DFT results

| formula | system | functional | remark | average bond length of 5-fold coordinated surface N [angstrom] | average q_Bader of surface N bound to 5 cations [e] | average bond length of surface NH₂ bonded to 1 metal atom [angstrom] | ⟨q_Bader⟩ of μ_1-NH₂ at the surface [e] | average bond length of surface NH₃ bonded to 1 metal atom [angstrom] | ⟨q_Bader⟩ of μ_1-NH₃ at the surface [e] |
|---|---|---|---|---|---|---|---|---|---|
| a free-standing (100) film of 8 cation layers cut from rock salt (Fm-3m) GaN | 2×2 cell, with 3 H2O taken up on each face per 36 Å² cell | r2SCAN+rVV10 | not checked against measurements; it may have no barrier to the lower form; only metastable | 2.05 | -1.67 | 1.92 | -0.56 | 2.04 | 0.13 |